At the DFT (LDA) level, Lu4Te2SeS [P2/m] (remark: doubtful: it includes the strain energy of another functional's geometry) shows a heat of formation of -1.53 eV per atom. At the r2SCAN+D3(BJ) level, monoclinic Pt2Sn3S10 [C2/m] shows a heat of formation of -0.58 eV per atom. According to hybrid DFT (HSE06), cubic PoSe3 [Im-3m] has a heat of formation of 0.29 eV per atom. At the DFT (PBEsol) level, rhombohedral V3Zr4N7 [R3m] shows a heat of formation of -1.53 eV per atom. According to DFT (PBEsol), tetragonal AlPd2Y3 [P4/mmm] has a heat of formation of -0.72 eV per atom. At the PET-OMat-S (machine-learned potential) level, tetragonal Al8RhY2 [P4/mmm] shows a heat of formation of -0.55 eV per atom. At the vdW-DF3-opt2 level, tetragonal BiSc2La2Sb [I4mm] (remark: doubtful: it includes the strain energy of another functional's geometry) shows a heat of formation of -0.80 eV per atom. At the WC level, orthorhombic TaSr2NO3 [Cmcm] (remark: doubtful: it includes the strain energy of another functional's geometry) shows a heat of formation of -2.89 eV per atom. At the DFT (PBEsol) level, LaAlSiO5 [C2/c] shows a heat of formation of -3.24 eV per atom. At the optB86b-vdW level, orthorhombic Sc3SeS2 [Immm] (remark: doubtful: it includes the strain energy of another functional's geometry) shows a heat of formation of -1.94 eV per atom. At the optPBE-vdW level, Ru4IrCo9 [P3m1] (remark: doubtful: it includes the strain energy of another functional's geometry) shows a heat of formation of 0.12 eV per atom. According to DFT (r2SCAN), cubic Al4Cu7CoMn4 [P-43m] (remark: doubtful: it includes the strain energy of another functional's geometry) has a heat of formation of -0.25 eV per atom. According to MACE-MPA-0 (machine-learned potential), orthorhombic PdKH [Cmcm] has a heat of formation of -0.25 eV per atom. According to DFT (PBEsol), hexagonal Sn2CoLa6 [P-62m] has a heat of formation of -0.45 eV per atom. According to DFT (LDA), rhombohedral SnCuAu2 [R3m] has a heat of formation of -0.04 eV per atom. According to MACE-MPA-0 (machine-learned potential), YScTa2N4O2 [Cm] has a heat of formation of -1.95 eV per atom.